DFT results

According to HSE, InAsTe<sub>3</sub> (R3m, #160) has a calculated smallest valence-to-conduction band separation at the same k-point of 1.11 eV.

According to HSE, tribarium tungstate (Fm-3m, #225) has a calculated smallest valence-to-conduction band separation at the same k-point of 4.16 eV, a density of 6.67 g/cm³ and an energy above the convex hull of competing phases of 102 meV atom⁻¹.

According to r2SCAN+U+rVV10, TiSiO<sub>3</sub> (C2/m, #12) has a calculated smallest valence-to-conduction band separation at the same k-point of 0.96 eV.

At the GGA-PBEsol level, thortveitite-type zinc pyrovanadate shows a calculated smallest valence-to-conduction band separation at the same k-point of 2.19 eV.